DFT (PBEsol) predicts that triclinic ZnLi2Br2I2 [P1] (-1% uniaxial strain along [010]) has a computed band gap of 3.37 eV.
HSE06 hybrid DFT predicts that V4Al23 [P63/mmc] has a computed band gap of 0.00 eV.